When Cu2GeO3 in No. 12 is calculated with HSE06, the volume per atom is 12 Å³/atom.
When NiPtO3 in R-3 is calculated with r2SCAN+U, the volume per atom is 11 Å³/atom.
We ran PBEsol on ZnIn2Ga2O7 in P63mc and found that its volume per atom is 12 Å³/atom.
When Rh2CaAs2 in No. 139 is calculated with revTPSS, the volume per atom is 18 Å³/atom.
When La4O10 in No. 12 is calculated with r2SCAN+rVV10, the volume per atom is 15 Å³/atom.
We ran r²SCAN on Ti2InO5 in No. 12 and found that its volume per atom is 13 Å³/atom.
We ran r²SCAN on GeSiAs2 in No. 8 and found that its volume per atom is 27 Å³/atom.
When Re2WTa in No. 225 is calculated with r²SCAN, the volume per atom is 16 Å³/atom.
When RuSc2N in No. 107 is calculated with r²SCAN, the volume per atom is 14 Å³/atom.
We ran r2SCAN+rVV10 on SnAg2TeS2 in No. 44 and found that its volume per atom is 27 Å³/atom.
We ran r²SCAN on TlPd2Mg in No. 225 and found that its volume per atom is 17 Å³/atom.
We ran r²SCAN on Hf7C5Cl4 in No. 164 and found that its volume per atom is 16 Å³/atom.
We ran r²SCAN on CaAu4Zn2 in I4/mmm and found that its volume per atom is 18 Å³/atom.
When Sr2PbTi4SnO12 in Imm2 is calculated with r²SCAN, the volume per atom is 13 Å³/atom.
When NiCo2Fe3Si2 in No. 132 is calculated with r²SCAN, the volume per atom is 11 Å³/atom.
When phosphorus trifluoride in No. 160 is calculated with HSE06+D3, the volume per atom is 19 Å³/atom.